Computed values

* InMoO4 (001) (No. 14), O-terminated, with O and Mo beneath, from the bulk band edges: r2SCAN+U EA 5.12 eV
* SrCaTe2 (10-17) (No. 166), terminated by half a layer of Ca, with Te beneath, from the bulk band edges: DFT-HSE06 EA 2.37 eV